r2SCAN gives a neutral S vacancy in Zr4P3S (R-3m) (32-atom cell) a mean outward shift of the defect site's first shell of neighbours of 0.011 Å and a largest shift of a host atom of 0.089 Å. MS-PBEl predicts that the (10-10) surface of AlGeO3 (P-31m) (12.6 Å film) has an ionization potential of 6.6 eV. MACE-MPA-0 (machine-learned potential) gives substitutional gold on the rhodium site (site 2 of 2) in HfNbRh6 (P-6m2) (substituted fraction x = 1/18) a substitution energy of 0.5 eV. PBEsol+DMFT gives Mg4CuO5 (I4/mmm) a largest lasting moment of a d shell in the paramagnet of 0.917 μB and a largest instantaneous moment of a d shell of 0.959 μB. BEEF-vdW gives a (001) film of Zr3Se4 (about 12 Å thick, with Te for the outermost Se) a work function of 4.8 eV. r2SCAN gives a neutral vacant nickel site (site 3 of 3) in CoPt3Ni2 (C2/m) (36-atom supercell) (remark: doubtful: the cells may be in different spin or electronic states, so their differences needn't come from the stated change) a density of states within about 0.4 eV of the Fermi level of 0.905 states/eV per atom and a spin polarisation near the Fermi level of -56.72 %. r2SCAN predicts that ScBiGa4Al2N8 (Pm) has a volume of 12 Å³/atom. PBEsol+SOC predicts that a (110)-oriented CoNi3 surface (P4/mmm) (d_slab = 3.5 Å) has a density of states within about 0.2 eV of the Fermi level of 1.595 states/eV per atom, a largest spin moment on one atom of 1.860 μB and a largest orbital moment on one atom, in size of 0.104 μB. HSE06 predicts that substitutional sulfur on the nitrogen site in Ga4NP2As (Pm) (substituted fraction x = 1/4) (remark: doubtful: it includes the strain energy of another functional's geometry) has a substitution energy of -1.2 eV. MACE-MPA-0+D3(BJ) (machine-learned potential) predicts that substitutional indium on the tin site in Hf2SnS3Se3 (P3m1) (substituted fraction x = 1/4) has a substitution energy of 0.1 eV. PET-OMat-S (machine-learned potential) predicts that Ge substituting for P in Al3N2P (I-4m2) (1 in 9) has a substitution energy of 1.8 eV. r2SCAN+rVV10 predicts that Mn substituting for Ca in Ca2SnO4 (Pbam) (1 in 8) has a net spin moment of the cell of 5 μB and a largest spin moment on one atom of 4.431 μB. r2SCAN predicts that Rb4IBr3F4 (Amm2) has a hole mass (harmonic mean over directions) of 1.800 m_e and an energy of mixing from RbIF and RbBrF in the I4/mmm structure of -5.715 meV/atom. PET-OMat-S (machine-learned potential) predicts that Ti2WCo3Al3 (Amm2) has a formation energy of -0.2 eV/atom. r2SCAN+SOC predicts that Ta2V3Sn (P63/mmc) has a density of states within about 0.4 eV of the Fermi level of 1.080 states/eV per atom. PBEsol predicts that NaCdAs (F-43m) has a formation energy of -0.3 eV/atom. r2SCAN gives a (110)-oriented Ti4RuFe3 surface (P4/mmm) (d_slab = 6.3 Å) (remark: doubtful) a work function of 4.6 eV. PBEsol predicts that the (100) surface of TaV2Co5 (I4/mmm) (3.6 Å film) has a work function of 4.5 eV. PBEsol gives a neutral Ga vacancy (site 3 of 3) in Y2Pt3ZnGa4 (P-4m2) (30-atom cell) a density of states within about 0.4 eV of the Fermi level of 0.507 states/eV per atom. HSE06 predicts that a (100)-oriented Mg2Zn3S5 surface (I-4m2) (d_slab = 5.8 Å) has a surface energy of 0.6 J/m2. HSE06 predicts that CrWB8 (Pmmm) has a formation energy of -0.1 eV/atom. r2SCAN gives a neutral vacant antimony site (site 6 of 6) in In6AlPSb6 (P1) (28-atom supercell, elemental reference states) a formation energy of 2.6 eV. HSE06 gives substitutional tungsten on the hafnium site (13-fold site) in Hf3TaRu2 (P4/mmm) (substituted fraction x = 1/12) a density of states within about 0.4 eV of the Fermi level of 0.453 states/eV per atom. r2SCAN predicts that a (001) thin film of TiPdP (slab thickness of about 11 Å, indexed in the ordered cell, Ti atoms nearest the surface replaced with V) (remark: doubtful) has a work function of 4.4 eV. BEEF-vdW gives a (10-10)-oriented BaRh2In surface (R-3m) (d_slab = 8.0 Å) a density of states within about 0.2 eV of the Fermi level of 0.710 states/eV per atom. rVV10 predicts that a neutral vacant platinum site (site 3 of 5) in PtSeTe (P3m1) (45-atom supercell) has a density of states within about 0.4 eV of the Fermi level of 0.423 states/eV per atom. LDA gives Cl substituting for Te (next to 6 Bi) in SnGeBi2Te5 (R3m) (1 in 20) a computed gap between filled and empty levels of 0.000 eV. PBEsol predicts that Ti4Ir2Co (R-3m) has an elastic constant C13 of 154.7 GPa, an elastic constant C33 of 247.8 GPa, an elastic constant C44 of 62.34 GPa, a largest spin moment on one atom of 0.432 μB, a Poisson's ratio (Hill average) of 0.360 and a longitudinal speed of sound in a polycrystal of 5.204 km/s. r2SCAN predicts that the (110) surface of half-Heusler VRuSb (F-43m) (10.6 Å film) has a surface energy of 1.8 J/m2. HISS gives LaPdP (P63/mmc) a density of states within about 0.2 eV of the Fermi level of 0.136 states/eV per atom. r2SCAN gives Ga3AlAs4 (P3m1) a lattice constant a of 3.997 Å, a lattice constant c of 13.17 Å, a density of 4.882 g/cm³, a mean distance to the nearest neighbour of 2.452 Å and a shortest distance between two atoms of 2.449 Å. HSE06 gives a (100)-oriented V5Al2 surface (C2/m) (d_slab = 4.6 Å) (remark: doubtful: it includes the strain energy of another functional's geometry) a surface energy of 2.5 J/m2.